crystal & symmetry & functional & remark & top optical phonon [cm-1] \\
\hline
MgTaIr2 & Pmmm & HSE06 & without LO-TO splitting & 359 \\